{"compound": "V2Ta3Nb2C7", "space_group": "R3m", "system": "O substituting for C (site 3 of 7), 4.76% O", "method": "TM", "D(E) averaged from about 0.4 eV below to about 0.4 eV above EF [states/eV per atom]": 0.381}